## cubic Si (Fd-3m), interstitial zinc atom at a 90° Shockley partial dislocation, Burgers vector 1/6⟨112⟩, line along ⟨110⟩, glide plane (111), core structure: glide set, with the single-period reconstruction, one defect per 15.4 Å of line
HSE06 on r²SCAN geometries results
remark: the same calculation in r2SCAN missed its lab check; the clean core has a lower form, which was corrected for
binding energy to the dislocation (positive if they attract, Fermi level 0.1 eV above the valence band): 0.60 eV
binding energy to the dislocation (positive if they attract, Fermi level 0.98 eV above the valence band): 1.04 eV

## cubic Nb (Im-3m), substitutional Rh (Nb site) at the 1/2⟨111⟩ dislocation of edge character, Burgers vector 1/2⟨111⟩, line along ⟨112⟩, glide plane (110), one defect per 8.0 Å of line
r²SCAN on PBEsol geometries results
remark: this method missed its lab check in other metals
binding energy to the dislocation (positive if they attract): 0.18 eV

## GaAs (F-43m), interstitial Zn at the As core of the perfect 60° dislocation, Burgers vector 1/2⟨110⟩, line along ⟨110⟩, glide plane (111), core structure: glide set, with a 5/7 ring and a single period, one defect per 16.0 Å of line
HSE06 on r²SCAN geometries results
remark: the same calculation in r2SCAN missed its lab check in Si; the core shifts or is rebuilt, so it depends on the defects' spacing
binding energy to the dislocation (positive if they attract, Fermi level at mid-gap, charge 0 at the core and +2 in the bulk): 1.98 eV
binding energy to the dislocation (positive if they attract, charge +2): 1.69 eV
binding energy to the dislocation (positive if they attract, charge 0): 2.19 eV

## cubic gallium phosphide GaP (F-43m), vacant Ga site at the P-core 30° Shockley partial dislocation, Burgers vector 1/6⟨112⟩, line along ⟨110⟩, glide plane (111), core structure: glide set, with its core atoms paired along the line, one defect per 15.4 Å of line
DFT-r2SCAN results
remark: this method missed its lab check in Si; includes the potential of a charged line, which depends on the cell; a neighbour fills the vacancy at the core or in the bulk
binding energy to the dislocation (positive if they attract, Fermi level 0.29 eV above the valence band): 1.27 eV
binding energy to the dislocation (positive if they attract, Fermi level 1 eV above the valence band): 1.27 eV

## cubic zinc sulfide ZnS (F-43m), substitutional N on the S site at a perfect screw dislocation, Burgers vector 1/2⟨110⟩, line along ⟨110⟩, core structure: shuffle set, in the middle of a six-membered ring, one defect per 15.2 Å of line
HSE06 on r²SCAN geometries results
remark: the same calculation in r2SCAN missed its lab check in Si
binding energy to the dislocation (positive if they attract, charge -1): 0.15 eV

## hexagonal aluminum nitride AlN (P6$_3$mc), Al-site Y at a full basal ⟨a⟩ screw dislocation, Burgers vector 1/3⟨11-20⟩, line along ⟨11-20⟩, core structure: shuffle set, in the middle of a six-membered ring, one defect per 12.4 Å of line
HSE06 on r²SCAN geometries results
remark: the same calculation in r2SCAN missed its lab check in Si
binding energy to the dislocation (positive if they attract, Fermi level 0.27 eV above the valence band): 2.05 eV
binding energy to the dislocation (positive if they attract, Fermi level 5.28 eV above the valence band): 2.05 eV

## cubic Ta (Im-3m), S_Ta at the 1/2⟨111⟩ screw dislocation, Burgers vector 1/2⟨111⟩, line along ⟨111⟩, one defect per 8.5 Å of line
RPBE on PBEsol geometries results
remark: the same calculation in r2SCAN missed its lab check
binding energy to the dislocation (positive if they attract): 0.87 eV

## CdTe (F-43m), N on Te's site at the Cd core of the 30° Shockley partial, Burgers vector 1/6⟨112⟩, line along ⟨110⟩, glide plane (111), core structure: glide set, unreconstructed, one defect per 18.5 Å of line
HSE06 on r²SCAN geometries results
remark: the same calculation in r2SCAN missed its lab check in Si; includes the potential of a charged line, which depends on the cell
binding energy to the dislocation (positive if they attract, Fermi level 0.38 eV above the valence band): 0.73 eV
binding energy to the dislocation (positive if they attract, Fermi level 1.46 eV above the valence band): 0.73 eV